At the transition-state theory on r2SCAN+rVV10 (no better than guessing on published processes) level, the initial uptake of bis(cyclopentadienyl)ruthenium with no inhibitor on bare ruthenium (0001) vs. F-terminated amorphous Al$_2$O$_3$ (7.2 F per nm²) (precursor pressure of 10 Pa) (remark: this method missed its lab check on sticking probabilities; first steps on ideal surfaces, not a film's selectivity; one patch of a glass that a learned potential made; the limits are for a further step that takes 1 s or no time; the slab has a lower form; this approach missed its lab check on selectivity; uptake on Ru(0001) may be too high; uptake on fluorinated Al2O3 may be too low) shows a lower limit of log10 of the uptake rate on Ru(0001) over that on fluorinated Al2O3 (150 °C) of 31.2, a lower limit of log10 of the uptake rate on Ru(0001) over that on fluorinated Al2O3 (250 °C) of 26.1, a lower limit of log10 of the uptake rate on Ru(0001) over that on fluorinated Al2O3 (350 °C) of 22.6, a upper limit of log10 of the uptake rate on Ru(0001) over that on fluorinated Al2O3 (150 °C) of 38.9, a upper limit of log10 of the uptake rate on Ru(0001) over that on fluorinated Al2O3 (250 °C) of 34.7 and a upper limit of log10 of the uptake rate on Ru(0001) over that on fluorinated Al2O3 (350 °C) of 31.8.